Calculated properties

When orthorhombic Y2Pt2Cu (space group No. 71) is calculated with DFT-r2SCAN, the worst-axis ρ0λ is 35.9 ×10⁻¹⁶ Ω m².

When Tl4Bi2S5 (space group Pnma) is calculated with r2SCAN+rVV10, the effective hole mass parallel to b is 0.40 mₑ, the hole mass along the a-axis is 0.51 mₑ and the c-axis hole effective mass is 1.2 mₑ.